DFT results

Crystal; Symmetry; Functional; Remark; ΔE_mix vs. Pm-3m Na4Br3I and Pm-3m Ag4Br3I [meV atom⁻¹]
Na3AgBr3I; Pm-3m; PBEsol; doubtful: the cell and its end members may not have kept one structure; 33.68
NaAg3Br3I; P4/mmm; r²SCAN; doubtful: the cell and its end members may not have kept one structure; 9.445